Computed values

Q: What does TASK give for the oxygen vacancy near the interface between a HfO<sub>2</sub>/SiO<sub>2</sub> stack and Si<sub>0.75</sub>Ge<sub>0.25</sub>(001) strained to the silicon lattice (2.2 Å into the amorphous SiO2 from interface 1, the upper (001) face of Si0.75Ge0.25 against SiO2, at a site bonded to 2 Si) (remark: one site in one model; one charge is only metastable; not converged with the cell's size; the same calculation in HSE06 missed its lab check)?
A: The transition level above valence band of Si0.75Ge0.25 (+2/+1) is -1.83 eV and the transition level above valence band of Si0.75Ge0.25 (+1/0) is -0.78 eV.

Q: What does TASK give for interstitial H near the SiO<sub>2</sub>/Si<sub>0.75</sub>Ge<sub>0.25</sub>(001) interface, with Si<sub>0.75</sub>Ge<sub>0.25</sub> strained to match Si (host a-SiO<sub>2</sub>, depth from interface 2: 2.0 Å, bonded neighbors: 1 O at q = +1, 1 H at q = -1) (remark: one site in one model; a metastable level in HSE06; the defect moves or rebonds away from this site; the same calculation in HSE06 missed its lab check)?
A: The transition level above valence band of Si0.75Ge0.25 (+1/0) is 0.03 eV.

Task: estimate the HISS result for a near-interface Ge vacancy in a pseudomorphic Si<sub>0.75</sub>Ge<sub>0.25</sub>/Si(001) heterostructure (7.6 Å from interface 1 on the Si<sub>0.75</sub>Ge<sub>0.25</sub> side, at a site with 2 Ge and 2 Si nearest neighbours) (remark: one site in one model; a nearby site is lower; a lower state of another sort isn't counted; the same calculation in HSE06 missed its lab check).
Answer: transition level above valence band of Si0.75Ge0.25 (-1/-2) 0.88 eV